Calculated properties

YTi2Ir2, (100) slab, roughly 8 angstroms thick, using the ordered phase's crystallographic axes, outermost iridium atoms replaced by rhodium
functional: DFT-PBEsol
mean distance to the nearest neighbour: 2.517 Å
height between the outermost atoms: 6.293 Å
distance from a replaced site to the nearest atom of the rest of the film: 2.342 Å

MoW5S3Te9 (P3), near configuration
functional: vdW-DF-cx
remark: doubtful: it includes the strain energy of another functional's geometry
interaction energy of the pair (negative for attraction): 0.005 eV

Ba2MgB2S6 (C2/m), (100) surface, 9.9 Å film
functional: HISS+SOC
electron affinity: 1.98 eV

TiNbCAs (P-3m1), neutral antisite niobium on the arsenic sublattice (Nb(As)), 32 atoms per supercell
functional: DFT-r2SCAN
mean outward shift of the defect site's first shell of neighbours: 0.084 Å
largest shift of a host atom: 0.166 Å

KAuTe (P63/mmc)
functional: r²SCAN+rVV10
formation energy: -0.74 eV/atom

Ti7Ni3 (P63mc)
functional: DFT-r2SCAN
formation energy: -0.20 eV/atom

Sc3Au3ZnSn2 (Amm2)
functional: DFT-r2SCAN
density of states within about 0.4 eV of the Fermi level: 0.384 states/eV per atom

LaRu2SiAs (I4mm)
functional: DFT-PBEsol
elastic constant C33: 185.0 GPa
elastic constant C44: 84.65 GPa
Poisson's ratio (Hill average): 0.248
longitudinal speed of sound in a polycrystal: 5.514 km/s
transverse speed of sound in a polycrystal: 3.191 km/s
elastic Debye temperature: 404.7 K

YRhSb (F-43m), (110) surface, 9.1 Å film
functional: DFT-r2SCAN
mean distance to the nearest neighbour: 2.685 Å
distance between the film's outermost nuclei: 6.903 Å
shortest distance between two atoms: 2.681 Å

(100) ScCoH3 surface (Cmcm), 3.4 Å thin film
functional: DFT-r2SCAN
ionization energy: 3.08 eV

WMo3S6Te2 (Pm), neutral S vacancy (site 6 of 6), 24-atom cell
functional: r²SCAN+rVV10
calculated gap between filled and empty levels: 0.084 eV

SrAgIn2 (Cmcm), neutral indium-site vacancy (V(In)), 32 atoms per supercell
functional: DFT-HSE06
density of states within about 0.4 eV of the Fermi level: 0.343 states/eV per atom

(010) Pt3Pd2Ga surface (C2/m), 12.5 Å thin film
functional: DFT-PBEsol
work function: 5.06 eV

(100) Cu5In surface (Cmmm), 3.8 Å thin film
functional: DFT-PBEsol
remark: doubtful
density of states within about 0.2 eV of the Fermi level: 0.300 states/eV per atom

(100) SrPd2GaSi surface (P4/nmm), 4.3 Å thin film
functional: DFT-r2SCAN
density of states within about 0.2 eV of the Fermi level: 0.374 states/eV per atom

Hf6Sn2Ge (P-62m)
functional: SevenNet-0 (machine-learned potential)
bulk modulus: 113 GPa